DFT results

amorphous In-Ga-O with In:Ga = 2:1, O atom (bonded to 2 In and 1 Ga; 3.74 Å from the defect) at an O vacancy (charge +2; the missing O was bonded to 1 In and 2 Ga; nearest metals Ga at 2.3 Å, Ga at 2.4 Å, In at 2.4 Å, Ga at 3.1 Å and Ga at 3.1 Å) by LAK on r²SCAN geometries (remark: such values missed their lab check; a learned potential made the glass; the structure isn't a minimum in HSE06; includes a lasting rearrangement of the glass) => quadrupole coupling C_Q of ¹⁷O 2.96 MHz